When Ba2CuS3 (P-6) (3 GPa) is calculated with DFT-PBE, the lattice constant a is 7.125 Å, the c-axis lattice parameter is 4.444 Å, the density is 3.692 g/cm^3, the mean nearest-neighbour (NN) spacing is 2.451 Å, the minimum distance from Ba to its nearest neighbors is 2.929 Å and the longest Ba–neighbour distance in the first coordination sphere is 3.077 Å.

We ran DFT-PBE on TaPbS2 (P63/mmc) (-2.4% biaxial strain in the (0001) plane) and found that its lattice constant a is 3.291 Å, its c-axis lattice parameter is 18.13 Å, its density is 8.833 g/cm^3, its mean nearest-neighbour (NN) spacing is 2.591 Å, its minimum distance from S to its nearest neighbors is 2.470 Å and its longest S–neighbour distance in the first coordination sphere is 2.470 Å. In experiments on unstrained TaPbS2 (hexagonal, P63/mmc), a = 3.32 Å.

When GdFe4Zn4Al4 (I4/mmm) is calculated with PBE+U, the lattice constant a is 8.774 Å and the c-axis lattice parameter is 4.989 Å.

When HfZrNbN3 (Imm2) is calculated with DFT-PBE, the lattice constant a is 3.195 Å, the b-axis lattice constant is 4.498 Å, the c-axis lattice parameter is 9.624 Å, the density is 9.717 g/cm^3, the mean nearest-neighbour (NN) spacing is 2.237 Å and the minimum distance from Hf to its nearest neighbors is 2.215 Å.